At the r2SCAN level, HfNiZn2 [F-43m] shows a heat of formation of -0.3 eV atom⁻¹. According to PBEsol, GaTa2 [I4/mmm, #139] has a heat of formation of -0.1 eV atom⁻¹.